1. Ba3ZrTi2O9 (Pmm2, no. 25), ε_[001] = -1%, uniaxial: rigid-ion Morse (force field) (remark: doubtful) strain energy E_s 0.990 meV atom⁻¹, uniaxial stress (tension positive) -2.367 GPa
2. cubic GaN, +3% biaxial strain in (001), no Poisson relaxation: Stillinger-Weber (force field) strain energy E_s 29.09 meV atom⁻¹, mean in-plane normal stress in the tension-positive convention 12.86 GPa
3. ScGa2AlO6 (Cm, no. 8), ε_biax = +3% in the (001) plane: MACE-MPA-0 (machine-learned potential) strain energy E_s 19.07 meV atom⁻¹, mean in-plane normal stress in the tension-positive convention 8.844 GPa
4. AgCuBr2 (R3m, no. 160), ε_[0001] = +0.75%, uniaxial: GFN1-xTB (tight binding) strain energy E_s 0.165 meV atom⁻¹, uniaxial stress (tension positive) 0.262 GPa
5. Pb2SSe (R-3m, no. 166), ε_biax = +3% in the (0001) plane: GGA-PBEsol strain energy E_s 11.15 meV atom⁻¹, mean in-plane normal stress in the tension-positive convention 2.176 GPa
6. GaIn3N4 (P3m1), +5.4% shear strain between [11-20] and [0001]: GFN1-xTB (tight binding) strain energy E_s 3.918 meV atom⁻¹, shear stress σ_s 1.440 GPa
7. Ga4N3As (P3m1, no. 156), ε_[1-100] = +3%, uniaxial: GFN1-xTB (tight binding) strain energy E_s 4.156 meV atom⁻¹, uniaxial stress (tension positive) 2.894 GPa
8. TlGaSeTe (C2, no. 5), under +3.38% shear between [100] and [010]: MACE-MPA-0 (machine-learned potential) strain energy E_s 0.873 meV atom⁻¹, shear stress σ_s 0.260 GPa